Q: What does WC give for a (10-10) slab of SnPb5S4Se2 (P-3m1) (3.6 Å film) (remark: doubtful: it includes the strain energy of another functional's geometry)?
A: The surface energy is 0.62 J/m2.

Q: What does PBEsol give for a (10-10) slab of Ga3NiRh2Zr3 (P-62m) (18.5 Å film)?
A: The surface energy is 2.19 J/m2.

Q: What does r2SCAN give for the (11-20) surface of AlB2-type HfB2 (P6/mmm) (7.8 Å film)?
A: The surface energy is 3.76 J/m2.

Q: What does HSE06 give for a (100) slab of CuPd2Fe (I4/mmm) (7.8 Å film) (remark: doubtful: it includes the strain energy of another functional's geometry)?
A: The surface energy is 1.52 J/m2.

Q: What does PET-OMAD-S (machine-learned potential) give for a (11-20) slab of Pd2BaGe (R-3m) (8.7 Å film)?
A: The surface energy is 0.87 J/m2.

Q: What does PET-OMat-S (machine-learned potential) give for a (10-10) slab of HP-SnPdLa (19.7 Å film)?
A: The surface energy is 0.90 J/m2.

Task: estimate the HSE06 result for a (001) slab of CoMg4 (C2/c) (3.9 Å film) (remark: doubtful: it includes the strain energy of another functional's geometry).
Answer: surface energy 0.83 J/m2

Task: estimate the MACE-MPA-0 (machine-learned potential) result for a (0001) slab of Co9NbTa2 (R-3m) (6.2 Å film).
Answer: surface energy 2.58 J/m2

Q: What does HSE06 give for a (100) slab of ordered AlP0.5As0.5 (Pca2_1) (3.4 Å film)?
A: The surface energy is 0.45 J/m2.

Q: What does EAM (force field) give for a (111) slab of L12 Al3Ti (Pm-3m) (6.8 Å film)?
A: The surface energy is 0.91 J/m2.

Task: estimate the r2SCAN+rVV10 result for a (100) slab of PdRb2SSe (Imm2) (7.4 Å film).
Answer: surface energy 0.82 J/m2

Task: estimate the PBEsol result for a (001) slab of Ni5Co4 (I4/mmm) (3.5 Å film).
Answer: surface energy 2.75 J/m2

Q: What does r2SCAN+SOC give for a (101) slab of PtTe (P4_2/mmc) (10.2 Å film) (remark: doubtful: it includes the strain energy of another functional's geometry)?
A: The surface energy is 0.60 J/m2.

Q: What does rev-vdW-DF2 give for a (001) slab of Sn2In2Ag3 (C2/m) (9.6 Å film) (remark: doubtful: it includes the strain energy of another functional's geometry)?
A: The surface energy is 0.51 J/m2.

Q: What does PBEsol give for a (110) slab of Al2SbBi (I-42d) (17.7 Å film)?
A: The surface energy is 0.56 J/m2.

Q: What does optB88-vdW give for a (100) slab of InIr2Hf (I4/mmm) (8.6 Å film) (remark: doubtful: it includes the strain energy of another functional's geometry)?
A: The surface energy is 2.03 J/m2.

Q: What does r2SCAN+D3(BJ)-ATM+SOC give for a (110) slab of AgAuMg2 (Fm-3m) (6.9 Å film)?
A: The surface energy is 1.10 J/m2.

Q: What does LDA give for the (010) surface of Al6PAs5 (Cm) (18.0 Å film) (remark: doubtful: it includes the strain energy of another functional's geometry)?
A: The surface energy is 0.91 J/m2.

Q: What does r2SCAN give for a (11-20) slab of InAuAg2 (P3m1) (7.5 Å film)?
A: The surface energy is 0.65 J/m2.

Q: What does r2SCAN+SOC give for a (100) slab of Al2PdPt8 (C2/m) (13.3 Å film)?
A: The surface energy is 2.02 J/m2.

Task: estimate the HSE06 result for a (010) slab of Ru2Y3Ge4 (C2/m) (6.4 Å film) (remark: doubtful: it includes the strain energy of another functional's geometry).
Answer: surface energy 1.59 J/m2

Task: estimate the MACE-MPA-0 (machine-learned potential) result for a (001) slab of ThNa2K2O4 (C2/m) (21.3 Å film).
Answer: surface energy 0.21 J/m2

Q: What does MACE-MPA-0 (machine-learned potential) give for a (001) slab of ordered Mg0.25Zn0.75O (C2/m) (11.1 Å film)?
A: The surface energy is 0.58 J/m2.

Task: estimate the PBEsol result for the (100) surface of CdZn4S5 (Imm2) (3.8 Å film).
Answer: surface energy 0.41 J/m2

Task: estimate the PBEsol result for the (311) surface of purple plague (AuAl2) (Fm-3m) (5.4 Å film).
Answer: surface energy 1.56 J/m2

Task: estimate the optPBE-vdW result for a (010) slab of AgTeSe4 (P2/c) (7.9 Å film) (remark: doubtful: it includes the strain energy of another functional's geometry).
Answer: surface energy 0.41 J/m2

Task: estimate the SevenNet-l3i5 (machine-learned potential) result for a (10-10) slab of Al6OsReU4 (P-3m1) (4.5 Å film).
Answer: surface energy 1.34 J/m2

Task: estimate the LDA result for a (100) slab of NiPd6Co2 (Fmmm) (7.6 Å film) (remark: doubtful: it includes the strain energy of another functional's geometry).
Answer: surface energy 2.43 J/m2

Task: estimate the r2SCAN result for a (001) slab of GaTi (I4_1/amd) (4.8 Å film).
Answer: surface energy 1.51 J/m2

Task: estimate the PBEsol result for a (110) slab of RuTa (Cmmm) (9.0 Å film).
Answer: surface energy 2.37 J/m2

Q: What does PET-MAD-S 1.6 (machine-learned potential) give for the (010) surface of TaWSi (Ima2) (12.0 Å film)?
A: The surface energy is 3.36 J/m2.

Task: estimate the PBEsol result for a (110) slab of Ga3Co4Ge (P4/mmm) (6.0 Å film).
Answer: surface energy 1.47 J/m2